Computed values

Within GFN1-xTB (tight binding), Mo2W2S3Se5 (P3m1) is found to have a mean electron effective mass of 0.95 electron masses.